At the HISS level, a pair made of an interstitial Na atom and a substitutional Pt dopant in silicon (net spin 1 μB at charge 0 and 0 μB at charge -1) (remark: the spin is unsure; such values missed their lab check) shows a luminescence band width at 0 K for capture of an electron by the defect with charge 0 of 0.12 eV and an emission bandwidth at 0 K for hole capture by a center of charge -1 of 0.14 eV.
According to rev-vdW-DF2//PBE0-D3(BJ), the gas-phase reaction Al(CH3)2Cp → AlCp + C2H6 (remark: not checked against measurements) has a reaction enthalpy at 298 K of 37.5 kJ/mol.
According to transition-state theory on r2SCAN+rVV10, the reaction Si-Si + HF → Si-F + H-Si of one molecule with one Si-Si bond in Si40C44H60 model of a-SiC:H at 42 at% H (at one 2.48 Å bond picked as typical, with the attacked Si bonded to 3 C and 1 Si, and the leaving Si to 3 C and 1 Si at angles of 99°, 107° and 110° to the bond) (remark: not checked against measurements; the glass is a bond-switching model; other bonds change too; may be several orders of magnitude too high; the highest of 2 saddles; no tunnelling or back reaction) has a log10 of the rate constant in s⁻¹ from the pre-reaction complex at 25 °C of -23.6 and a log10 of the reaction rate per bond in s⁻¹ at 25 °C, in equilibrium with the gas at 1 bar of -24.0.
According to r2SCAN+rVV10//rev-vdW-DF2, CNH2* dissociation into CNH* + H* on ScSi(010) (Sc/Si termination, c < a < b setting) (remark: the same calculation in rev-vdW-DF2 missed its lab check; the program warned about an electronic state) has a forward activation barrier from the adsorbed reactant of 0.96 eV.
At the r2SCAN-D4/SMD//B3LYP-D4 with no outer waters level, the aqueous half-reaction [MoO2F3(OH)]²⁻ + H⁺ + e⁻ ⇌ [MoOF3(OH)2]²⁻ (remark: the same calculation in ωB97M-V/SMD missed its lab check; the method's mean absolute error on like measurements is 0.26 V) shows a standard redox potential (vs. SHE) of -0.23 V.
According to HSE06 on r2SCAN geometries, ZnO (hexagonal, P63mc) with 2.78% Zr occupancy on the Zn site (1.2×10²¹ cm⁻³) (periodic array of neutral dopants, at the undoped r2SCAN lattice, no spin-orbit coupling) (remark: this method missed its lab check) has a theoretical shift in band-gap energy when the undoped host is given as many electrons, balanced by a uniform positive background charge of -0.243 eV, an optical gap widening in a charged cell of the undoped host with as many extra electrons and a uniform positive background of 1.733 eV, a m*_opt (undoped host + jellium, same electron concentration) of 0.514 m_0 and a Drude plasma frequency of the pristine host with the same electron concentration and a uniform compensating background of 2.51 eV.
According to ωB97X-D3(BJ), the vapor-phase conversion of Pt(CH2CHCH2)2 into PtH(CH2CHCH2)2(NH2) via NH3 oxidative addition has a N···H separation in the product after cleavage of this bond of 2.53 Å, a Mayer's bond order for the ruptured nitrogen-hydrogen bond in the reaction product of 0.00, a newly formed Pt–N bond distance in the product of 2.06 Å, a Mayer bond order between the newly bonded Pt and N atoms in the product of 0.84, a newly formed Pt–H bond distance in the product of 1.56 Å and a Mayer bond order between the newly bonded Pt and H atoms in the product of 0.85.
According to transition-state theory on r2SCAN+rVV10, a single Rh adatom on bare CoSi2(111), ending in a Si-Co-Si trilayer (remark: this method missed its lab check on barriers) has a single-path hopping rate in the most favorable direction at 25 °C of 4.8e-21 s⁻¹, a single-path hopping rate in the most favorable direction at 100 °C of 2.2e-14 s⁻¹, a single-path hopping rate in the most favorable direction at 250 °C of 8.7e-07 s⁻¹ and a single-path hopping rate in the most favorable direction at 400 °C of 0.014 s⁻¹.
According to DFT-r2SCAN, an O atom (bonded to 4 Zn; 3.86 Å from the defect) at interstitial H (charge +1; as a hydroxyl; nearest metals Zn at 2.4 Å, Zn at 2.6 Å, Zn at 2.6 Å, Zn at 2.6 Å and Zn at 2.7 Å) in amorphous Ga-Zn oxide (Ga:Zn = 1:5) (remark: such values missed their lab check; a learned potential made the glass) has a ¹⁷O quadrupole coupling constant (C_Q) of 2.74 MHz and an EFG asymmetry parameter η of 0.59.
According to dielectric-dependent range-separated hybrid r2SCAN, Nb on W's site beside N on S's site in free-standing monolayer 2H-WS2 (remark: such values missed their lab check) has a (0/1−) defect level above the top of the valence band of 1.28 eV, a (0/1−) defect level below the bottom of the conduction band of 1.65 eV, a vacuum-aligned ε(0/-1) of -5.15 eV, a (1−/2−) defect level above the top of the valence band of 2.42 eV, a (1−/2−) defect level below the bottom of the conduction band of 0.51 eV and a vacuum-aligned ε(-1/-2) of -4.01 eV.
At the r2SCAN + T-matrix and Boltzmann transport level, a substitutional F dopant in cubic diamond (carbon) (charge +2, 1 unpaired electron, no free-carrier scattering) (remark: this method missed its lab check on dopants that give free carriers; leaves out scattering by the defect's spin or reorientation) shows a phononic thermal conductivity at 300 K with 1 × 10¹⁷ defects per cubic centimeter of 2320 W/mK, a lattice component of the thermal conductivity at 300 K with 1 × 10¹⁸ defects per cm³ of 2190 W/mK, a phonon thermal conductivity at 300 K and a defect density of 1 × 10¹⁹ cm⁻³ of 1560 W/mK and a lattice thermal conductivity κL (300 K, 1e20 defects/cm³) of 634 W/mK.
According to DLPNO-CCSD(T)/CBS//B3LYP-D4 plus ωB97M-V/SMD solvation, the aqueous cleavage of the Si-O bond of Si(OH)3-OSiH3 (a cluster model of SiO2) by H2O2 (keeping its O-O bond) (3 further explicit waters, etchant at 1 mol/L, associative path) (remark: this method missed its lab check; the change with temperature is unreliable) has a log₁₀(k_TST/s⁻¹) per bond (80 °C, [etchant] = 1 M) of -3.2.
According to LAK on r2SCAN geometries, an O atom (bonded to 1 In, 2 Ga and 1 Zn at 1.90 to 2.28 Å) in amorphous multicomponent oxide with In, Ga and Zn cations in a mole ratio of 4:2:3 (defect-free, quenched sample 1) (remark: such values missed their lab check; a learned potential made the glass) has a ¹⁷O quadrupole coupling constant (C_Q) of 1.89 MHz.
According to PBE0-D3(BJ)//ωB97X-D3(BJ), dissociative electron ionisation of an isolated W(C6H6)2 molecule into W(C6H6)⁺, neutral C6H6 and 2 outgoing electrons (remark: not checked against measurements) has a thermochemical threshold Eth(0 K) of 10.02 eV.
According to PBEsol ΔSCF on r2SCAN geometries, a pair made of a substitutional C dopant and a substitutional As dopant in germanium (at the measured lattice, charge -1, atom: As with 3 Ge at 2.46 to 2.47 Å and 1 C at 3.04 Å, part of the defect) (remark: such values missed their lab check; one k-point can split like atoms by about 0.3 eV; less sure, as charge may have moved towards the hole) has an As 3d binding energy minus that of arsenic substituting for germanium in charge state +1 of -1.12 eV.
According to RPBE//rev-vdW-DF2, the reaction cyclo[C(C)CHCHCHCH]* + O* → cyclo[C(C)CCHCHCH]* + OH* on Rh(211) (remark: not checked against measurements) has a reaction energy for separately adsorbed reactants and products of 0.44 eV.
According to scalar-relativistic r2SCAN, a two-atom system of uncharged Ru and Rh in free space (lowest electronic state found) has a highest occupied one-electron energy level at an internuclear separation of 0.7 Å of -3.85 eV, a highest occupied one-electron energy level at an internuclear separation of 0.8 Å of -3.69 eV, a highest occupied one-electron energy level at an internuclear separation of 0.9 Å of -4.35 eV, a highest occupied one-electron energy level at an internuclear separation of 1 Å of -3.74 eV, a highest occupied one-electron energy level at an internuclear separation of 1.1 Å of -3.69 eV and a highest occupied one-electron energy level at an internuclear separation of 1.2 Å of -3.74 eV.
According to binary-encounter-Bethe (BEB) theory on Hartree-Fock orbitals with an ωB97M-V threshold, gaseous Ga(tBu) (name: (tert-butyl)gallium) (remark: not checked against measurements) has a total electron impact ionisation cross-section at 50 eV of 13.9 Å², a total electron impact ionisation cross-section at 70 eV of 14.5 Å², a total electron impact ionisation cross-section at 100 eV of 14.0 Å², a total electron impact ionisation cross-section at 200 eV of 11.0 Å², a total electron impact ionisation cross-section at 500 eV of 6.57 Å² and a total electron impact ionisation cross-section at 1000 eV of 4.05 Å².
At the r2SCAN+rVV10 level, cluster of 6 Pt atoms on Mo(110) (lowest form found, unreacted with the surface) (remark: this method missed its lab check) shows a binding energy per atom relative to isolated adatoms (positive = bound) of 0.20 eV, an adatom detachment energy (one atom, final state an isolated adatom) of 0.30 eV, an energy per atom relative to the bulk metal of -0.76 eV, a per-atom atomisation energy of the adsorbed cluster into gas-phase atoms, leaving the clean slab of 6.87 eV, an E_frag (4 + 2 atoms, fragments adsorbed) of 0.56 eV and an E_frag (3 + 3 atoms, fragments adsorbed) of 0.58 eV.
According to DFT-r2SCAN, an In atom (bonded to 5 O; to 6 O without the defect; 3.25 Å from the defect) at interstitial H (charge -1; as H on metal; nearest metals In at 1.9 Å, In at 1.9 Å, In at 2.8 Å, Zn at 3.0 Å and Zn at 3.2 Å) in amorphous multicomponent oxide with In, Ga and Zn cations in a mole ratio of 5:1:6 (remark: not checked against measurements; a learned potential made the glass; usually not the lowest form at this charge; without the cell's charged background, about 0.2 eV higher per unit of positive charge; with the core hole its sign may differ) has an initial-state indium 1s core-electron binding energy minus its mean value in the film without defects of 0.39 eV and a defect-induced initial-state shift in the In 1s binding energy of the same atom of 0.32 eV.
According to HSE06 + a hydrogenic model with r2SCAN's band mass, an interstitial Cu atom in gallium(III) arsenide (remark: a lower state may be missing; spin-orbit coupling matters here, and is left out; less sure for a partly filled d or f shell; this method missed its lab check) has a (1+/0) defect level above the top of the valence band of 1.36 eV and a (1+/0) defect level below the bottom of the conduction band of 0.00 eV. Experiment gives GaAs (F-43m) a defect level below the conduction band of 0.07 eV (for Cu, single donor, interstitial) and a defect level below the conduction band of 0.07 eV (for Cu, interstitial, single donor).
According to r2SCAN+rVV10, O-deficient La-doped monoclinic Hf0.5Zr0.5O2 (P21/c), 6.25% of cations replaced by La, 1.56% of O sites vacant to balance the dopant and 3.12% more vacant and uncompensated (stress-free, one quasi-random Hf15Zr15La2O61 cell) has a density of 7.868 g cm⁻³ and an effective IR-active phonon frequency of 337 cm^-1.
At the PBE0-D3(BJ)//ωB97X-D3(BJ) level, the abstraction AlH(CH3)2(g) + Cl(g) → AlH(CH2)(CH3)(g) + HCl(g) shows an enthalpy of reaction at 298 K of -23.8 kJ/mol.
According to DFT-HSE06, a pair made of a vacancy on the Mg sublattice and N at the O position in magnesia (charge -2, spin 1/2, about C4v symmetry, nucleus: O with 5 Mg at 1.97 to 2.05 Å, 3.11 Å from the atom with the most spin, mean of 4 alike) has an integrated p spin density inside the atomic PAW sphere of 0.009 electrons.
At the r2SCAN-D4//ωB97X-D3(BJ) level, gaseous OsF5⁻ (quintet, anion of: osmium pentafluoride) shows a ΔE_elec(triplet − quintet) of 0.53 eV.
At the LDA on r2SCAN+rVV10 geometries level, a polar Pca2_1 HfO2(001) slab between the Ta faces of two TaN(111) electrodes shorted together (8 cation planes thick, rock-salt TaN strained to fit the film, abrupt single-domain model, polarization counted from cubic fluorite) (remark: the same calculation in r2SCAN+rVV10 missed its lab check; an electrode reconstructed; includes any change in the interface's bonding) shows a Φn(P away from electrode) − Φn(P toward electrode) of -0.60 eV.
At the DFT-r2SCAN level, Ni at the Σ7 (321)[-111] symmetric tilt grain boundary in bcc W (most stable site, one solute atom per 0.94 nm²) shows a shortest Ni-W distance from the solute of 2.49 Å, a Bader charge on the Ni solute atom of -0.54 e and a Voronoi cell volume of the Ni solute of 15.1 Å^3.
According to rev-vdW-DF2, the reaction Ru(chd)* → Ru* + chd* on Al-terminated RuAl(100) precovered with 9.3 Al per nm² (1.07 nm² cell, chd: 1,3-cyclohexadiene) (remark: this method missed its lab check on clean surfaces' barriers; only an estimate, as no saddle converged) has a forward activation barrier from the adsorbed reactant of 2.03 eV and an activation barrier for the back reaction starting from separately adsorbed products of 1.25 eV.
At the a collision-limit estimate on PBE0-D3(BJ) with Lindemann falloff level, the gas-phase reaction N2H4 → NH2NH + H (remark: not checked against measurements) shows a decadic logarithm of the maximum rate coefficient in s⁻¹ at 300 °C in 100 Pa of N2 of -15.5.
According to DFT-PBEsol, RbTaO3 perovskite (stress-free, space group Amm2, pseudocubic axes a ≤ b ≤ c) (remark: the same calculation in PBEsol on the r2SCAN+rVV10 structure missed its lab check; its symmetry isn't settled; one mode may be slightly unstable) has a clamped-ion permittivity ε∞,a of 5.66, a high-frequency dielectric constant along b of 5.47 and an ε∞ (E ∥ c) of 5.45.
According to HISS, interstitial fluorine in low-density amorphous InGaZnO4 (4.75 g/cm³) (at a site where it rests at charge -1 as a fluoride ion, with F bonded to Ga at 2.06 Å, In at 2.18 Å, Fermi level at the conduction band minimum, against ½F2) (remark: a learned potential made the glass; not checked against measurements; one site in one model) has a ΔEf (charge -1) of -3.84 eV.
According to PBE0-D3(BJ)//ωB97X-D3(BJ), gaseous SbH (name: antimony monohydride) (remark: not checked against measurements) has a vertical IE of 8.71 eV, an adiabatic ionization potential of 8.71 eV, an EA_vert of 1.23 eV, an EA_adiab of 1.24 eV and a vertical detachment energy of the anion of 1.23 eV.